First-principles data

r²SCAN+rVV10 run on TiV2SiC4 [Pmm2] finished: density of states within about 0.4 eV of the Fermi level = 0.434 states/eV per atom, energy of mixing from TiSi3C4 and TiV3C4 in the Pmm2 structure = 78.48 meV/atom
r2SCAN meta-GGA run on B5N3PAs [Imm2], +1.5% biaxial strain parallel to (100) finished: calculated band gap = 0.68 eV
r2SCAN meta-GGA run on AgMn2GaTe4 [I-42m], on the lattice of AgMn2InTe4 finished: lowest optical phonon at the zone centre (negative if imaginary) = 42.16 cm⁻¹
GGA-PBEsol run on BaMg [Imma] finished: density = 3.477 g/cm³, mean distance to the nearest neighbour = 3.408 Å, lattice constant a = 4.075 Å, lattice constant b = 6.133 Å, lattice constant c = 12.35 Å, mean distance from the Mg site to its 2 nearest neighbours = 3.065 Å
r2SCAN meta-GGA run on ordered TaSi1.5Ge0.5C2 [I-4m2] finished: lattice constant a = 3.307 Å, lattice constant c = 24.96 Å, density = 6.898 g/cm³, mean distance to the nearest neighbour = 2.000 Å, shortest distance from Ta to its first shell of neighbours = 2.086 Å, longest distance from Ta to its first shell of neighbours = 2.090 Å
MACE-MPA-0+D3(BJ) (machine-learned potential) run on ZrSn2S2Se4 [P3m1], ε_[0001] = -1.2%, uniaxial (remark: without LO-TO splitting) finished: highest zone-center phonon = 309 cm-1
PBEsol+SOC run on Hf3Zn2In [P4/mmm] finished: density of states within about 0.2 eV of the Fermi level = 0.799 states/eV per atom
r²SCAN+rVV10 run on TaO2F [Imma] finished: calculated band gap = 2.99 eV [observed: TaO2F (Pm-3m): optical gap 4.1 eV (powder, diffuse reflectance)]
PET-OMat-S (machine-learned potential) run on Ca4La4IrRu [I4/mmm], -1% biaxial strain parallel to (001) finished: energy relative to the unstrained cell = 2.045 meV/atom, mean in-plane stress, positive in tension = -0.879 GPa
r2SCAN meta-GGA run on Zr3Pd4Bi3As [I222] finished: mean distance from Bi to its 4 nearest neighbours = 2.783 Å
HSE06 hybrid DFT run on Cu2TlAlSe3S [P1] finished: calculated band gap = 0.96 eV
mBEEF run on KSrIrH6 [F-43m] finished: electron effective mass = 0.64 m_e
PET-OMat-S (machine-learned potential) run on WPtNi2 [I-4m2] (remark: without LO-TO splitting) finished: highest zone-center phonon = 243 cm-1
HSE12s run on Mg3SnS4 [P4/mmm] finished: lowest optical phonon at the zone centre (negative if imaginary) = 70.39 cm⁻¹
PBE0 run on ordered Zn0.25Cd0.25Hg0.5Se0.25Te0.75 [Pmm2] finished: calculated band gap = 1.19 eV
HSEsol run on ordered Mg0.25Cd0.75Se0.25Te0.75 [Pm], fixed MgCd3STe3 cell finished: calculated smallest direct gap = 1.446 eV